intermetallic WMo2Al (Ama2) / r2SCAN / modulus of elasticity in shear: 137 GPa / Young modulus: 347 GPa / Poisson's ratio σ: 0.26 / theoretical density: 11 g/cm3 / bulk modulus under hydrostatic loading: 246 GPa / universal anisotropy index (5G_V/GR + KV/KR − 6): 0.19
intermetallic Ti3Mn2Ag (P4/mmm) / r2SCAN / NN Ti–Mn separation: 2.49 angstrom / NN Ti–Ag separation: 2.91 angstrom